- CaCo₂B₂ (Fddd): r2SCAN density 5.00 g/cm³, energy above competing phases 33 meV/atom, cohesive energy 5.10 eV/atom, states at Fermi level 0.20 per eV per atom
- NiCuAl₂Si₂ (I4̄2d): r2SCAN density 4.56 g/cm³, energy above competing phases -1 meV/atom, cohesive energy 4.52 eV/atom, states at Fermi level 0.18 per eV per atom
- PdTeIBr (P-1): r²SCAN+rVV10 density 6.32 g/cm³, energy above competing phases 7 meV/atom, cohesive energy 2.83 eV/atom
- YRuSbO (P4/nmm): r2SCAN density 7.42 g/cm³, energy above competing phases 105 meV/atom, cohesive energy 5.76 eV/atom, states at Fermi level 0.31 per eV per atom
- La₂Os₂I (P6₃/mmc): r²SCAN+rVV10 density 9.09 g/cm³, energy above competing phases -40 meV/atom, cohesive energy 6.08 eV/atom, states at Fermi level 1.19 per eV per atom
- Na13Y3C2P2 (P4/mmm): r2SCAN density 1.71 g/cm³, energy above competing phases 73 meV/atom, cohesive energy 2.78 eV/atom, states at Fermi level 0.37 per eV per atom
- LuPdCd (P6̄2m): r2SCAN density 10.59 g/cm³, energy above competing phases -4 meV/atom, cohesive energy 3.86 eV/atom, states at Fermi level 0.67 per eV per atom
- SnICl (Pnma): rev-vdW-DF2 density 4.97 g/cm³, energy above competing phases -7 meV/atom
- LiBe₂BS₄ (I4̄): r2SCAN density 2.35 g/cm³, energy above competing phases 77 meV/atom, cohesive energy 4.39 eV/atom
- Ba₃Ge₂C₆H₃ (R3m): PBEsol density 4.74 g/cm³, states at Fermi level 0.16 per eV per atom
- CaCu₄P₂ (R3̄m): r²SCAN+rVV10 density 5.81 g/cm³, cohesive energy 4.17 eV/atom, states at Fermi level 0.192 per eV per atom
- Bi₂TeS₂ (R3m): r2SCAN density 6.76 g/cm³, cohesive energy 2.91 eV/atom